Simulation summary

compound & space group & method & remark & result \\
\hline
Rb$_{2}$S$_{2}$ & P$\bar{6}$2m, #189 & DFT-HSE06 & - & ε$_{∞}$ 2.92; refractive index n 1.71; birefringence 0.163; reflectance R (hν < E$_{g}$) 0.068; α$_{e}$ 12.6 Å³ per formula unit \\
K$_{2}$VO$_{8}$P$_{2}$ & P4bm, #100 & DFT-HSE06 & - & ε$_{∞}$ 2.51; refractive index n 1.58; birefringence 0.061; reflectance R (hν < E$_{g}$) 0.051; α$_{e}$ 14.8 Å³ per formula unit \\
RuTiBiO$_{6}$ & P312, #149 & r2SCAN and HSE06 & - & ε$_{∞}$ 7.10; ionic dielectric constant 48.3; refractive index n 2.67; birefringence 0.145; reflectance R (hν < E$_{g}$) 0.206; α$_{e}$ 18.2 Å³ per formula unit \\
BaSrMgWO6 & F-43m & DFT-HSE06 & - & ε$_{∞}$ 3.97; refractive index n 1.99; birefringence 0.000; reflectance R (hν < E$_{g}$) 0.110; α$_{e}$ 15.3 Å³ per formula unit \\
SnAg$_{2}$SrS$_{4}$ & I222, #23 & DFT-HSE06 & - & ε$_{∞}$ 5.80; refractive index n 2.41; birefringence 0.244; reflectance R (hν < E$_{g}$) 0.171; α$_{e}$ 28.2 Å³ per formula unit \\
CsAuSe3 & C2/c & r2SCAN and r2SCAN+rVV10 & - & ε$_{∞}$ 6.65; ionic dielectric constant 2.58; refractive index n 2.58; birefringence 0.433; reflectance R (hν < E$_{g}$) 0.195; α$_{e}$ 24.2 Å³ per formula unit \\
Ho$_{3}$SbO$_{3}$ & C2/m, #12 & DFT-r2SCAN & - & ε$_{∞}$ 8.01; ionic dielectric constant 16.4; refractive index n 2.83; birefringence 0.775; reflectance R (hν < E$_{g}$) 0.228; α$_{e}$ 21.2 Å³ per formula unit \\
AlZnGd$_{3}$S$_{7}$ & P6$_{3}$, #173 & DFT-HSE06 & - & ε$_{∞}$ 6.06; refractive index n 2.46; birefringence 0.054; reflectance R (hν < E$_{g}$) 0.178; α$_{e}$ 38.6 Å³ per formula unit \\
TiSc$_{4}$O$_{4}$Se$_{4}$ & C2/m, #12 & DFT-r2SCAN & has imaginary modes & ε$_{∞}$ 14.5; refractive index n 3.81; birefringence 2.516; reflectance R (hν < E$_{g}$) 0.342; α$_{e}$ 42.0 Å³ per formula unit; largest ω$_{LO}$ among the polar modes 638 cm-1 \\
C$_{7}$H$_{3}$N$_{2}$NaO$_{6}$ & P3$_{1}$21, #152 & DFT-HSE06 & - & ε$_{∞}$ 2.70; refractive index n 1.64; birefringence 0.027; reflectance R (hν < E$_{g}$) 0.059; α$_{e}$ 17.7 Å³ per formula unit \\
ZnMnS2 & P3m1 & DFT-HSE06 & - & ε$_{∞}$ 5.09; refractive index n 2.26; birefringence 0.005; reflectance R (hν < E$_{g}$) 0.149; α$_{e}$ 11.3 Å³ per formula unit \\
LiAuF4 & C2/c & DFT-HSE06 & - & ε$_{∞}$ 2.44; refractive index n 1.56; birefringence 0.095; reflectance R (hν < E$_{g}$) 0.048; α$_{e}$ 5.94 Å³ per formula unit \\